DFT results

According to GLLB-SC, the neutral point defect Ga_Al in AlGaN2 (space group C222) (under -0.5% of biaxial strain in the (110) plane ({100} on the underlying cubic axes), 32-atom cell) has a calculated maximum gap around the Fermi energy of 4.165 eV and a calculated ε(lowest unoccupied) − ε(highest occupied) of 4.165 eV.
According to GGA-PBE, the point defect C_N in gamma-Ge3N4 (space group Fd-3m) (12.5% C) has a lattice parameter a of 8.366 angstrom, an average distance from the impurity site to the 4 nearest atoms of 2.009 angstrom and a per-atom volume change ΔV/V0 of 1.962 %.
Experiment gives bulk ZnSe (wurtzite, P63mc) a band gap of 2.8 eV (300 K, direct). At the PBE0@PBE level, the (11-20) surface plane of wurtzite ZnSe (space group P63mc) (7.9 Å film) shows a calculated min. direct gap of 3.911 eV.
At the GFN1-xTB (tight binding) level, GaAlIn6N8 (space group Cm) shows a volume of 16 Å^3/atom.
At the GGA-PBEsol level, WMoPb2O8 (space group I-4) shows a total (electronic + ionic) dielectric constant of 24.
According to WC, the (010) surface plane of MnP-type PtGe (space group Pnma) (7.5 Å film) has a DOS near EF (about ±0.4 eV) of 0.484 states/eV per atom.
At the rev-vdW-DF2 level, the point defect Al_Mg in ZnMgCl4 (space group P-4m2) (1 in 4) (remark: doubtful) shows a net μ_spin per cell of 0.112 Bohr magnetons and a highest spin moment of any atom of 0.029 Bohr magnetons.
According to GGA-PBEsol, InAgI2 (space group I4/mcm) has a volume of 31 Å^3/atom.
According to r²SCAN, the (110) surface plane of NiPdGeSi (space group Pmm2) (9.3 Å film) has a DOS near EF (about ±0.2 eV) of 0.261 states/eV per atom.
At the PBE+D3(BJ) level, the neutral point defect V_Te (site 3 of 8) in W3MoTe8 (space group Pm) (24-atom cell) shows a mean radial displacement of the defect's first coordination shell (positive outward) of -0.061 angstrom and a maximum change in position of a host atom of 0.276 angstrom.
According to DFT-LDA, the (110) surface plane of rock salt LiCl (12.6 Å film) has a surface energy of 0.5 J/m2.
According to r2SCAN+D4, a two-dimensional (2D) nanosheet of Sb2Se2Te (space group R-3m) (1 layer) has a calculated min. direct gap of 1.139 eV.